First-principles data

compound	symmetry	theory	remark	lowest q = 0 optical phonon frequency ν_opt (minus sign if imaginary) [1/cm]
monoclinic AuCu2In4	C2/m, #12	DFT (PBEsol)	-	63.72
rhombohedral CsHSe	R3m, #160	DFT-LDA	doubtful: it relaxed to a cell whose proportions differ from the given one's by over 8%	64.30
rhombohedral Ni3AgAl4	R3m, #160	EAM (force field)	-	43.77
tetragonal CaZnGa3	I4mm, #107	PET-MAD-S 1.6 (machine-learned potential)	-	66.82
tetragonal La3Fe2B2N3	I4/mmm, #139	DFT (PBEsol)	-	88.64
monoclinic Sc6Zr2O	C2/m, #12	SevenNet-0 (machine-learned potential)	doubtful: it relaxed to a cell whose proportions differ from the given one's by over 8%	43.51
cubic MgYNiCu	F-43m, #216	SevenNet-l3i5 (machine-learned potential)	-	88.11
monoclinic Zr4BTe4	C2/m, #12	DFT (PBEsol)	-	67.22
hexagonal TiRhGe	P63/mmc, #194	PET-OMAD-S (machine-learned potential)	-	87.53
Sc5MnCu4	P4/mmm	DFT (r2SCAN)	doubtful	62.71
rhombohedral Mg2HgZn2Se5	R3m, #160	PET-OMat-S (machine-learned potential)	-	22.57
trigonal Zr3NbAl2C2	P3m1, #156	PET-OMAD-S (machine-learned potential)	-	69.21
RuCo2Ni2Al5	Cm	DFT (PBEsol)	doubtful: it relaxed to a cell whose proportions differ from the given one's by over 8%	119.1
monoclinic magnesium tungstate (MgWO4)	C2/c, #15	PET-OMat-S+D3(BJ) (machine-learned potential)	-	89.16
tetragonal MnFeCoPd	P4mm, #99	DFT (r2SCAN)	doubtful: it relaxed to a cell whose proportions differ from the given one's by over 8%	138.9
monoclinic CaAuGa	C2/m, #12	PET-MAD-S 1.6 (machine-learned potential)	-	61.45
trigonal PtSbSe	P3m1, #156	PET-OMat-S (machine-learned potential)	-	100.5
Ir2NiO6	P42/mnm	DFT (PBEsol)	-	98.71
W2SeTe3	Pmc21	rVV10	-	20.24
tetragonal Ta3TiVC5	I4mm, #107	PET-OMAD-S (machine-learned potential)	-	85.57
hexagonal La3Ir2PtSn3	P-62m, #189	PET-OMAD-S (machine-learned potential)	-	69.28
orthorhombic Ti5Sb	Cmmm, #65	DFT (PBEsol)	-	136.2
Mn5FeCo4	P4/mmm	PET-OMat-S (machine-learned potential)	-	86.70
tetragonal FrLiZnPo2	I-4m2, #119	DFT (PBEsol)	-	43.78
Cd2HgZn2Se5	R3m	Stillinger-Weber (force field)	-	34.77
W2Se3Te	P2/m	PET-OMAD-S+D3(BJ) (machine-learned potential)	-	27.53
rhombohedral SrCu2Sn	R-3m, #166	DFT (PBEsol)	-	56.54
orthorhombic Ta5Pt	Cmmm, #65	MACE-MPA-0 (machine-learned potential)	-	73.08
tetragonal Hf5Zn	P4/mmm, #123	DFT (PBEsol)	-	57.11
monoclinic Cr2Ta2C3	C2/m, #12	DFT (PBEsol)	-	134.0
La2AgCu	Pmn21	DFT (PBEsol)	-	40.69
tetragonal BaRhPdSb2	P4/nmm, #129	PET-MAD-S 1.6 (machine-learned potential)	-	27.76